Calculated properties

- Heusler Ni2HfAl: DFT-LDA shear modulus 48 GPa, Young's modulus 132 GPa
- o-diphosphorus pentoxide: r2SCAN meta-GGA calculated Kane energy of the transition across the least direct gap 0.01 eV
- V6O11 (space group P-1), (010) surface: r2SCAN+rVV10 surface energy 1.31 J/m2
- As4 Ga4 Hg1 Se1 (space group No. 160), temperature: 300, mass of: Hg, mass: 112.4: Boltzmann equation in the hybrid HSE06, with Hg's mass set to 112.4 mean lattice thermal conductivity at 300 K by the Boltzmann equation in HSE06, with one element's mass changed 6.23 W/(m K), lattice thermal conductivity in its best direction at 300 K by the Boltzmann equation in HSE06, with one element's mass changed 7.95 W/(m K), lattice thermal conductivity in its worst direction at 300 K by the Boltzmann equation in HSE06, with one element's mass changed 2.80 W/(m K), ratio of the best direction's lattice thermal conductivity to the worst's at 300 K by the Boltzmann equation in HSE06, with one element's mass changed 2.84, mean lattice thermal conductivity with one isotope of each element at 300 K by the Boltzmann equation in HSE06, with one element's mass changed 6.32 W/(m K), mean width of the phonons, as a share of their frequency, at 300 K by the Boltzmann equation in HSE06, with one element's mass changed 1.50 %
- SrMg2Sb2 (space group P-3m1): r2SCAN+rVV10 lattice thermal conductivity along a at 300 K by the Boltzmann equation in r2SCAN 8.27 W/(m K), lattice thermal conductivity along b at 300 K by the Boltzmann equation in r2SCAN 8.27 W/(m K), lattice thermal conductivity along c at 300 K by the Boltzmann equation in r2SCAN 7.79 W/(m K), free path beyond which half of the heat is carried at 300 K by the Boltzmann equation in r2SCAN 46.0 nm, mean lattice thermal conductivity with one isotope of each element at 300 K by the Boltzmann equation in r2SCAN 8.26 W/(m K), share of the heat-carrying phonons' scattering that is by four-phonon collisions at 300 K by the Boltzmann equation in r2SCAN 11.0 %
- Al1 Ca1 Li1 N2 (space group No. 14): r2SCANh electronic permittivity 4.60, lowest optical vibration at Γ 138 cm⁻¹, highest vibration at Γ, with the longitudinal shift 787 cm⁻¹
- As1 Cu1 O4 (space group No. 63): r2SCAN meta-GGA calculated band gap 0.00 eV
- Ga1 La3 O6 (space group No. 36): HSE06 hybrid DFT formation energy -3.19 eV/atom